Ru in place of one Ni atom in the top plane of the ferromagnetic Ni(111) surface
functional: BEEF-vdW on rescaled rev-vdW-DF2 geometries
remark: the same calculation in rev-vdW-DF2 missed its lab check on pure metals
substitution energy (Ru taken from solid Ru, Ni returned to ferromagnetic solid Ni): 0.49 eV
segregation energy (from the like site 4.0 Å deep, negative if this site is favored): 0.04 eV

[Cu(C2O4)(OH)]2− in water, linear, singlet, ligand bound by 1 carboxyl O; ligand, in any protonation state: oxalate
functional: B3LYP-D4/C-PCM with no outer waters
bond length from Cu to the ligand's carboxyl O: 1.886 Å
bond length from Cu to hydroxide: 1.846 Å

OH-terminated amorphous HfO2 (6.7 OH nm⁻²), reaction [C2H3O2]* + Hf(OtBu)4 → OtBu* + [C2H3O2]Hf(OtBu)3* (Hf(OtBu)4 = tetrakis(tert-butoxo)hafnium) at a full inhibitor layer of acetic acid (bound by AcOH + OH* → C2H3O2* + H2O; 6.7 per nm²), less one molecule per cell,, at a gas pressure of 10 Pa, in a 1.19 nm² simulation cell
functional: transition-state theory on rev-vdW-DF2//r²SCAN+rVV10
remark: not checked against measurements; crowded by its periodic images; from a constrained structure, not a true saddle; one patch of a glass that a learned potential made; other bonds change too; the product can fall back, so it assumes a further step that takes 1 s; with estimated vibrations
log10 of the net rate per site in s⁻¹, ignoring competing reactions (150 °C): -19.9
log10 of the net rate per site in s⁻¹, ignoring competing reactions (250 °C): -17.2
log10 of the net rate per site in s⁻¹, ignoring competing reactions (350 °C): -16.6

amorphous Ga-Zn oxide (Ga:Zn = 5:1), O atom (bonded to 3 Ga; 2.17 Å from the defect) at an O vacancy holding one H (charge -1; as H on metal; the missing O was bonded to 3 Ga; nearest metals Ga at 1.5 Å, Ga at 1.7 Å, Ga at 2.1 Å, Ga at 3.2 Å and Ga at 3.4 Å)
functional: DFT-r2SCAN
remark: such values missed their lab check; a learned potential made the glass; metals trap two of the electrons, and in HSE06 such forms are almost never as stable as charge +1
quadrupole coupling C_Q of ¹⁷O: 3.60 MHz
field-gradient asymmetry η: 0.66